{"formula": "Rh-In-Sn compound Rh2In2Sn", "sg": "P-3m1, trigonal", "case": "(10-10) surface, slab thickness = 7.7 Å", "xc": "DFT-r2SCAN", "calculated bandgap [eV]": 0.00}